formula; system; method; remark; log10 of the uptake rate on oxidised Mo over that on SiO2 (250 °C); log10 of the uptake rate on oxidised Mo over that on SiO2 (350 °C)
amorphous MoO3 with 4.1 OH per nm² (a model of molybdenum's native oxide) versus amorphous SiO2 with 4.1 OH per nm²; initial uptake of trichloro(cyclopentadienyl)hafnium with no inhibitor, precursor at 10 Pa; transition-state theory on rev-vdW-DF2//r2SCAN+rVV10 (no better than guessing on published processes); "this method missed its lab check on sticking probabilities; first steps on ideal surfaces, not a film's selectivity; one patch of a glass that a learned potential made; the slab has a lower form; this approach missed its lab check on selectivity; uptake on SiO2 may be too low"; 0.1; 0.4